DFT results

Compound & Case & Theory & Remark & Result \\
\hline
a-In-Zn-O (cation ratio In:Zn = 1:1) & O atom (bonded to 4 Zn; 3.24 Å from the defect) at an O vacancy holding one H (charge +1; as H on metal; the missing O was bonded to 1 In and 3 Zn; nearest metals In at 1.8 Å, Zn at 2.1 Å, Zn at 2.3 Å, Zn at 3.1 Å and Zn at 3.3 Å) & HSE06 on r2SCAN geometries & such values missed their lab check; a learned potential made the glass; includes a lasting rearrangement of the glass & electric quadrupole coupling constant C_Q of the O-17 nucleus 2.17 MHz \\
a-In-Zn-O (cation ratio In:Zn = 5:1) & O atom (bonded to 3 In at 2.00 to 2.12 Å), defect-free, quenched sample 4 & r2SCAN with semicore states & such values missed their lab check; a learned potential made the glass & electric quadrupole coupling constant C_Q of the O-17 nucleus 4.25 MHz \\
a-In-Ga-O (cation ratio In:Ga = 1:1) & O atom (bonded to 2 In and 1 Ga; 2.75 Å from the defect) at an O vacancy holding one H (charge +1; as H on metal; the missing O was bonded to 2 In and 1 Ga; nearest metals Ga at 1.7 Å, In at 2.2 Å, In at 2.3 Å, In at 3.6 Å and In at 3.7 Å) & LAK on r2SCAN geometries & such values missed their lab check; a learned potential made the glass & electric quadrupole coupling constant C_Q of the O-17 nucleus 5.53 MHz \\
a-In-Ga-O (cation ratio In:Ga = 1:5) & O atom (bonded to 1 In and 2 Ga; 2.89 Å from the defect) at an O vacancy (charge 0; the missing O was bonded to 1 In and 2 Ga; nearest metals Ga at 1.4 Å, In at 2.0 Å, Ga at 2.7 Å, Ga at 2.9 Å and Ga at 3.3 Å) & r2SCAN & such values missed their lab check; a learned potential made the glass & electric quadrupole coupling constant C_Q of the O-17 nucleus 4.99 MHz; electric-field-gradient (EFG) asymmetry η 0.70 \\
amorphous Ga2O3 & O atom (bonded to 3 Ga; 3.97 Å from the defect) at interstitial H (charge -1; as H on metal; nearest metals Ga at 1.6 Å, Ga at 2.0 Å, Ga at 2.7 Å, Ga at 2.9 Å and Ga at 2.9 Å) & HSE06 on r2SCAN geometries & such values missed their lab check; a learned potential made the glass; usually not the lowest form at this charge & electric quadrupole coupling constant C_Q of the O-17 nucleus 5.73 MHz \\
a-Ga-Zn-O (cation ratio Ga:Zn = 5:1) & O atom (bonded to 3 Ga and 1 Zn at 1.83 to 2.13 Å), defect-free, quenched sample 6 & r2SCAN with semicore states & such values missed their lab check; a learned potential made the glass & electric quadrupole coupling constant C_Q of the O-17 nucleus -2.24 MHz \\
a-In-Ga-O (cation ratio In:Ga = 1:2) & O atom (bonded to 2 In and 1 Ga; 2.41 Å from the defect) at an O vacancy with one H 2.7 Å away (charge -1; as H on metal; the missing O was bonded to 1 In and 2 Ga; the metals nearest to the vacant site are Ga at 0.8 Å, In at 2.3 Å, Ga at 2.8 Å, Ga at 3.2 Å and Ga at 3.5 Å) & r2SCAN & such values missed their lab check; a learned potential made the glass; metals trap two of the electrons, and in HSE06 such forms are almost never as stable as charge +1 & electric quadrupole coupling constant C_Q of the O-17 nucleus -3.57 MHz; electric-field-gradient (EFG) asymmetry η 0.76 \\
amorphous In-Ga-Zn-O (In:Ga:Zn = 2:1:2) & O atom (bonded to 1 In, 1 Ga and 2 Zn; 3.05 Å from the defect) at interstitial H (charge -1; as H on metal; nearest metals Zn at 1.6 Å, In at 2.1 Å, In at 2.6 Å, In at 3.0 Å and In at 3.4 Å) & LAK on r2SCAN geometries & such values missed their lab check; a learned potential made the glass; usually not the lowest form at this charge & electric quadrupole coupling constant C_Q of the O-17 nucleus 1.96 MHz \\
amorphous In-Ga-Zn-O (In:Ga:Zn = 3:2:1) & O atom (bonded to 1 In, 1 Ga and 2 Zn; 3.36 Å from the defect) at an O vacancy (charge +2; the missing O was bonded to 1 In, 2 Ga and 1 Zn; nearest metals In at 2.3 Å, Zn at 2.4 Å, Ga at 2.6 Å, Ga at 2.7 Å and Ga at 3.1 Å) & LAK on r2SCAN geometries & such values missed their lab check; a learned potential made the glass & electric quadrupole coupling constant C_Q of the O-17 nucleus -2.49 MHz \\
amorphous In-Zn oxide (In:Zn = 1:2) & O atom (bonded to 4 In; 2.61 Å from the defect) at interstitial H (charge +1; as a hydroxyl; nearest metals Zn at 2.2 Å, Zn at 2.5 Å, In at 2.6 Å, In at 2.6 Å and In at 2.8 Å) & HSE06 on r2SCAN geometries & such values missed their lab check; a learned potential made the glass & electric quadrupole coupling constant C_Q of the O-17 nucleus 1.48 MHz \\
amorphous In-Ga-Zn-O (In:Ga:Zn = 1:4:1) & O atom (bonded to 1 In, 2 Ga and 1 Zn; 3.84 Å from the defect) at an O vacancy (charge +2; the missing O was bonded to 1 Ga and 2 Zn; nearest metals Ga at 2.2 Å, Zn at 2.4 Å, Zn at 2.6 Å, Ga at 3.2 Å and Ga at 3.5 Å) & r2SCAN & such values missed their lab check; a learned potential made the glass; includes a lasting rearrangement of the glass & electric quadrupole coupling constant C_Q of the O-17 nucleus 3.02 MHz; electric-field-gradient (EFG) asymmetry η 0.63 \\
amorphous In-Ga-Zn-O (In:Ga:Zn = 2:1:1) & O atom (bonded to 1 In, 1 Ga and 2 Zn; 3.10 Å from the defect) at an O vacancy (charge +2; the missing O was bonded to 1 In, 2 Ga and 1 Zn; nearest metals Ga at 2.1 Å, Ga at 2.3 Å, In at 2.7 Å, Ga at 3.0 Å and Zn at 3.0 Å) & HSE06 on r2SCAN geometries & such values missed their lab check; a learned potential made the glass; includes a lasting rearrangement of the glass & electric quadrupole coupling constant C_Q of the O-17 nucleus -3.20 MHz \\
a-In-Zn-O (cation ratio In:Zn = 1:5) & O atom (bonded to 2 In and 2 Zn at 2.02 to 2.19 Å), defect-free, quenched sample 4 & r2SCAN with semicore states & such values missed their lab check; a learned potential made the glass & electric quadrupole coupling constant C_Q of the O-17 nucleus -3.03 MHz \\
amorphous In-Ga-Zn-O (In:Ga:Zn = 1:3:6) & O atom (bonded to 1 In, 1 Ga and 2 Zn at 1.99 to 2.11 Å), defect-free, quenched sample 6 & r2SCAN with semicore states & such values missed their lab check; a learned potential made the glass & electric quadrupole coupling constant C_Q of the O-17 nucleus 2.54 MHz \\
a-Ga-Zn-O (cation ratio Ga:Zn = 1:1) & O atom (bonded to 2 Ga and 1 Zn; 3.58 Å from the defect) at an O vacancy (charge +2; the missing O was bonded to 2 Ga and 1 Zn; nearest metals Ga at 1.6 Å, Ga at 2.0 Å, Zn at 2.0 Å, Zn at 3.0 Å and Zn at 3.4 Å) & HSE06 on r2SCAN geometries & such values missed their lab check; a learned potential made the glass; includes a lasting rearrangement of the glass & electric quadrupole coupling constant C_Q of the O-17 nucleus 5.73 MHz \\
InGaZnO$_{4}$ (amorphous) & O atom (bonded to 3 In and 1 Ga; 3.40 Å from the defect) at an O vacancy with one H 3.5 Å away (charge -1; as H on metal; the missing O was bonded to 3 In and 1 Ga; the metals nearest to the vacant site are In at 1.6 Å, In at 1.8 Å, In at 2.2 Å, Zn at 3.5 Å and Ga at 3.6 Å) & r2SCAN & such values missed their lab check; a learned potential made the glass; metals trap two of the electrons, and in HSE06 such forms are almost never as stable as charge +1 & electric quadrupole coupling constant C_Q of the O-17 nucleus 1.58 MHz; electric-field-gradient (EFG) asymmetry η 0.81 \\